{"formula": "orthorhombic AsLaTe", "sg": "Pnma", "xc": "DFT-PBEsol", "E_form [eV per atom]": -1.32}
{"formula": "monoclinic potassium nitrite (KNO₂)", "sg": "P2₁/c", "xc": "DFT-PBEsol", "E_form [eV per atom]": -1.01, "lab value": "KNO2 (rhombic): formation enthalpy -88.39 kcal/mol (298 K)"}
{"formula": "tetragonal BaLa₂O₂", "sg": "I4/mmm", "xc": "SevenNet-0 (machine-learned potential)", "E_form [eV per atom]": -2.33}
{"formula": "monoclinic Ge₅S₂Se₃SnTe", "sg": "Cm", "xc": "DFT-r2SCAN", "remark": "doubtful: it includes the strain energy of another functional's geometry", "E_form [eV per atom]": -0.15}
{"formula": "Pd2InSb", "sg": "P21/c", "xc": "OFR2", "remark": "doubtful: it includes the strain energy of another functional's geometry", "E_form [eV per atom]": -0.49}
{"formula": "tetragonal silver difluoride (AgF₂)", "sg": "I4/mcm", "xc": "DFT-r2SCAN", "E_form [eV per atom]": -1.31, "lab value": "AgF2 (Pbca): formation enthalpy -354 kJ/mol (298.15 K)"}
{"formula": "tetragonal GeSc₂", "sg": "P4/nmm", "xc": "r2SCAN+rVV10", "E_form [eV per atom]": -0.80}
{"formula": "K4InCl5", "sg": "I4/m", "xc": "DFT-r2SCAN", "E_form [eV per atom]": -1.96}
{"formula": "SrMg2Sn2", "sg": "P4/nmm", "xc": "r2SCAN+rVV10", "E_form [eV per atom]": -0.51}
{"formula": "orthorhombic Al₅Co₂Ni₂Ru", "sg": "Amm2", "xc": "DFT-HSE06", "remark": "doubtful: it includes the strain energy of another functional's geometry", "E_form [eV per atom]": -0.70}
{"formula": "tetragonal Hf₄N₅", "sg": "I4/m", "xc": "mBEEF", "remark": "doubtful: it includes the strain energy of another functional's geometry", "E_form [eV per atom]": -1.81}
{"formula": "trigonal As₂In₆N₃P", "sg": "P31m", "xc": "DFT-PBEsol", "E_form [eV per atom]": 0.12}
{"formula": "monoclinic Si₄TiV", "sg": "C2/m", "xc": "DFT (LDA)", "remark": "doubtful: it includes the strain energy of another functional's geometry", "E_form [eV per atom]": -0.48}
{"formula": "CrSeI", "sg": "Pmmn", "xc": "r2SCAN+rVV10", "E_form [eV per atom]": -0.88}
{"formula": "LaSc3H4I8", "sg": "Imm2", "xc": "rVV10", "E_form [eV per atom]": -1.31}
{"formula": "rhombohedral BaGeNi₂", "sg": "R3̄m", "xc": "r2SCAN+rVV10", "E_form [eV per atom]": -0.38}
{"formula": "tetragonal IrNi₄Sc₅", "sg": "P4/mmm", "xc": "DFT-PBEsol", "E_form [eV per atom]": -0.60}
{"formula": "orthorhombic GeNb₅", "sg": "Cmmm", "xc": "vdW-DF", "remark": "doubtful: it includes the strain energy of another functional's geometry", "E_form [eV per atom]": -0.09}
{"formula": "orthorhombic Al₁₀Co₃NiTi₂", "sg": "Amm2", "xc": "MACE-MPA-0 (machine-learned potential)", "E_form [eV per atom]": -0.50}
{"formula": "monoclinic BiO₂S₃SbSr₂", "sg": "Cm", "xc": "DFT-HSE06", "E_form [eV per atom]": -1.58}
{"formula": "hexagonal MnMoP₂", "sg": "P6₃/mmc", "xc": "MACE-MPA-0 (machine-learned potential)", "E_form [eV per atom]": -0.62}
{"formula": "orthorhombic KSe₃Tl", "sg": "Cmc2₁", "xc": "DFT-r2SCAN", "E_form [eV per atom]": -0.63}
{"formula": "Ga6P5Sb", "sg": "Cm", "xc": "DFT-HSE06", "E_form [eV per atom]": -0.30}
{"formula": "Pt2S3Se", "sg": "C2/m", "case": "sheet, 1 layer", "xc": "rev-vdW-DF2", "E_form [eV per atom]": -0.36}